Simulation summary

Compound & Case & Method & Remark & Result \\
\hline
Cl-covered Si(001)-2×1 & reaction SiH4(g) + Cl* → SiH3* + HCl(g) (exchange with a surface group; the two bonds swap partners) at a surface Ge atom next to Ge, 2.36 nm² cell & rev-vdW-DF2//r2SCAN+rVV10 & not checked against measurements & E$_{ads}$ of the unreacted molecule (negative = bound) -0.13 eV \\
otherwise H-saturated Si(001)(2×1) containing rebonded SB steps & reaction SiH3Cl(g) → SiH3* + Cl* (dissociative adsorption) at two neighbouring rebonded atoms at a step's foot (bare Si and bare Si), 4.73 nm² cell & HSE06-D3(BJ)//r2SCAN+rVV10 & not checked against measurements & E$_{ads}$ of the unreacted molecule (negative = bound) -0.42 eV; ΔE$_{rxn}$ from the separated reactants to the product -2.72 eV \\
a-SiO$_2$ (4.1 OH/nm²) & etch step (*O)3SiF + COF2(g) → (*O)2SiF2 + *OCOF (COF2 breaking the Si-O back bond), at the Si that starts bonded to F at 1.58, O at 1.60, O at 1.61 and O at 1.63 Å, whose 1.63 Å bond breaks, 1.45 nm² cell & HSE06-D3(BJ)//r2SCAN+rVV10 with a ωB97M-V cluster correction & not checked against measurements; one patch of a glass that a learned potential made; one site of one small amorphous model; the reference surface relaxed to a lower form; the surface is metastable, as it has a lower form & adsorption energy ΔE$_{ads}$ of the unreacted species (more negative = more strongly bound) -0.42 eV; reaction energy ΔE$_r$ (product relative to isolated reactants) -1.67 eV \\
hydrogen-covered germanium (111) surface & reaction SiH3(g) + H* → SiH4(g) (abstraction by a radical) at a surface Ge atom, 1.25 nm² cell & r2SCAN+rVV10 & not checked against measurements; other bonds change too & E$_{ads}$ of the unreacted molecule (negative = bound) -0.32 eV \\
hydroxylated wz-ZnO(0001) with 5.6 bridging OH per nm² & reaction O-GaEt2* + H2O → O-GaEt(OH)* + C2H6 (co-reactant's ligand exchange; following O-H* + GaEt3 → O-GaEt2* + C2H6; the grafted Ga is bonded to one O and one OH of the surface), 1.08 nm² cell & HSE06-D3(BJ)//r2SCAN+rVV10 & not checked against measurements; the polar slab has an unscreened field & E$_{ads}$ of the unreacted molecule (negative = bound) -1.42 eV; reaction energy ΔE, separated reactants → separated products -0.96 eV; E(separated products, best site found) − E(separated reactants) -1.13 eV; reaction energy ΔE, separated reactants → adsorbed products (before desorption) -1.29 eV; energy required to desorb the gaseous product 0.32 eV \\
β-Si3N4(0001) with 6.0 NH2 and 6.0 NH per nm² & reaction N-H* + SiMe3Cl → N-SiMe3* + HCl (first ligand exchange), 1.50 nm² cell & HSE06-D3(BJ)//r2SCAN+rVV10 & not checked against measurements & E$_{ads}$ of the unreacted molecule (negative = bound) -0.52 eV; reaction energy ΔE, separated reactants → separated products 0.20 eV; reaction energy ΔE, separated reactants → adsorbed products (before desorption) 0.03 eV; energy required to desorb the gaseous product 0.16 eV \\
GaAs(110) clean surface & reaction HfCl4 → HfCl3* + Cl* (dissociative adsorption), 1.35 nm² cell & rev-vdW-DF2//r2SCAN+rVV10 & not checked against measurements & E$_{ads}$ of the unreacted molecule (negative = bound) -0.88 eV; ΔE$_{rxn}$ from the separated reactants to the product -0.53 eV \\
clean monoclinic ZrO$_2$($\bar{1}$11) & reaction HfCl4 → HfCl3* + Cl* (dissociative adsorption), 1.33 nm² cell & ωB97M-V//r2SCAN+rVV10 & not checked against measurements & E$_{ads}$ of the unreacted molecule (negative = bound) -3.70 eV; ΔE$_{rxn}$ from the separated reactants to the product -3.25 eV; ΔE$_{rxn}$ from the separated reactants to the product, at the most favourable site found -3.65 eV \\
α-Al$_2$O$_3$(0001), hydroxylated, 15.3 bridging OH groups/nm² & reaction (O)2AlCl* + H2O → (O)2Al(OH)* + HCl (co-reactant's ligand exchange; following O-H* + AlCl3 → O-AlCl2* + HCl and then O-H* + O-AlCl2* → (O)2AlCl* + HCl; the grafted Al is bonded to two O and one OH of the surface), 1.37 nm² cell & HSE06-D3(BJ)//r2SCAN+rVV10 & not checked against measurements & E$_{ads}$ of the unreacted molecule (negative = bound) -0.65 eV; reaction energy ΔE, separated reactants → separated products 0.64 eV; reaction energy ΔE, separated reactants → adsorbed products (before desorption) -0.08 eV; energy required to desorb the gaseous product 0.72 eV \\
clean (001) surface of silicon with 2×1 periodicity & reaction GeH4(g) → GeH3* + H* (dissociative adsorption; GeH3 goes to the C atom and H to the Si atom) at the two atoms of one dimer (bare Si and bare C), 2.36 nm² cell & rev-vdW-DF2//r2SCAN+rVV10 & not checked against measurements & E$_{ads}$ of the unreacted molecule (negative = bound) -0.41 eV; ΔE$_{rxn}$ from the separated reactants to the product -1.89 eV; ΔE$_{rxn}$ from the separated reactants to the product, at the most favourable site found -2.32 eV \\
otherwise H-covered Si(001)-2×1 & reaction B2H6(g) → BH3* + BH3(g) (dissociative adsorption; one BH3 stays on the Si atom) at the two atoms of one dimer (bare Si and bare As), 2.36 nm² cell & r2SCAN+rVV10 & not checked against measurements & E$_{ads}$ of the unreacted molecule (negative = bound) -0.19 eV; reaction energy ΔE, separated reactants → separated products 1.14 eV \\
GaN(0001), with OH on three in four of the top Ga atoms and H2O on the rest & reaction O-H* + SiMe3(NMe2) → O-SiMe3* + HNMe2 (first ligand exchange), 1.05 nm² cell & RPBE//r2SCAN+rVV10 & not checked against measurements; the polar slab has an unscreened field & E$_{ads}$ of the unreacted molecule (negative = bound) 0.33 eV; reaction energy ΔE, separated reactants → separated products 0.13 eV; reaction energy ΔE, separated reactants → adsorbed products (before desorption) 0.43 eV; energy required to desorb the gaseous product -0.30 eV \\